DFT results

When isolated Au atom on defective free-standing ML 1T-HfS2 (one V_S, upper S sublayer) is calculated with RPBE on r2SCAN+rVV10 geometries (remark: not checked against measurements), the through-layer migration barrier for an atom landing on the upper face, relative to its landing site is 3.48 eV and the ΔE‡ for upward passage through the sheet, relative to the landing site on the lower face is 1.07 eV.

We ran PBEsol (partly with r2SCAN force constants) + T-matrix and Boltzmann transport on niobium on the hafnium site (Nb_Hf) in monoclinic hafnium dioxide (P21/c) (+1 charge state, excluding phonon scattering by free carriers, isotropic average) (remark: the same calculation in r2SCAN missed its lab check on dopants that give free carriers; the defect's scattering is probably a little low; the host's anharmonic force constants fit less well than usual) and found that its lattice thermal conductivity at 300 K for a defect concentration of 1 × 10¹⁷ cm⁻³ is 13.1 W m-1 K-1, its lattice thermal conductivity at 300 K for a defect concentration of 1 × 10¹⁸ cm⁻³ is 13.1 W m-1 K-1, its phonon contribution to the thermal conductivity at 300 K with 1 × 10¹⁹ defects per cm³ is 13.1 W m-1 K-1, its phonon thermal conductivity at 300 K and a defect density of 1 × 10²⁰ cm⁻³ is 12.5 W m-1 K-1 and its phonon thermal conductivity at 300 K and a defect density of 1 × 10²¹ cm⁻³ is 9.64 W m-1 K-1.

When the band of the As-H stretch of AsH2 bonded to Si (one mode per cell) at the reacting site after the step AsH3(g) → AsH2* + H* (at two bonded surface atoms (bare Si and bare Si)) on otherwise H-terminated Si(110) (slab model with a cell area of 1.3 nm²) is calculated with rev-vdW-DF2 (remark: the product may have lower forms), the harmonic vibrational frequency is 2122 cm-1.

We ran optB88-vdW//r2SCAN+rVV10 on the reaction HfCl4 → HfCl3* + Cl* at a full inhibitor layer of bis(dimethylamino)dimethylsilane (bound by SiMe2(NMe2)2 → SiC4H12N* + C2H6N*; 1.3 per nm²), less one molecule per cell, on clean TiSi2(001) with the C54 structure (1.57 nm² periodic slab model) (remark: not checked against measurements; its electronic state is in doubt; the slab has a lower form) and found that its reaction energy from the separated reactants to the adsorbed products is -3.56 eV.

We ran PBEsol (partly with r2SCAN force constants) + T-matrix and Boltzmann transport on the lithium interstitial (Li_i) in zinc-blende GeSi (modeled as ordered, q = +1 defects at 1E20/cm³, no phonon scattering by electrons or holes) (remark: the same calculation in r2SCAN missed its lab check on dopants that give free carriers; the real, disordered material conducts heat much less well) and found that its avg. phonon-defect relaxation rate 1/τ_def (f = 0.5 THz) is 0.0012 ns⁻¹, its avg. phonon-defect relaxation rate 1/τ_def (f = 1 THz) is 0.022 ns⁻¹, its avg. phonon-defect relaxation rate 1/τ_def (f = 1.5 THz) is 0.15 ns⁻¹, its avg. phonon-defect relaxation rate 1/τ_def (f = 2 THz) is 1.1 ns⁻¹, its avg. phonon-defect relaxation rate 1/τ_def (f = 3 THz) is 26 ns⁻¹ and its avg. phonon-defect relaxation rate 1/τ_def (f = 4 THz) is 28 ns⁻¹.

When a Zn atom (bonded to 4 O; 3.98 Å from the defect) at an O vacancy (charge 0; the missing O was bonded to 2 Ga and 1 Zn; nearest metals Ga at 1.4 Å, Ga at 1.6 Å, Zn at 1.7 Å, Ga at 3.1 Å and Ga at 3.5 Å) in amorphous indium gallium zinc oxide with an atomic ratio of In:Ga:Zn = 1:1:4 is calculated with r²SCAN (remark: not checked against measurements; a learned potential made the glass; with the core hole its sign may differ), the initial-state Zn 1s core-level shift (CLS) from the mean Zn binding energy in the defect-free film is -0.37 eV and the initial-state Zn 1s core-level shift (CLS) from the same atom's binding energy in the pristine structure is -0.16 eV.

We ran scalar-relativistic r2SCAN on an isolated neutral Rb–Ta atom pair (positive sign corresponds to δ+ on Ta, lowest electronic state obtained) and found that its dipole moment at R = 1.4 Å is -0.64 D, its dipole moment at R = 1.5 Å is -0.96 D, its dipole moment at R = 1.6 Å is -1.40 D, its dipole moment at R = 1.8 Å is -2.57 D, its dipole moment at R = 2 Å is -4.18 D and its dipole moment at R = 2.2 Å is -6.16 D.

We ran optB86b-vdW on r2SCAN geometries on the manganese interstitial (Mn_i) in dititanium nitride (Ti2N) (P42/mnm) (remark: not checked against measurements) and found that its E_sol(Mn) vs. bulk Mn is 3.48 eV.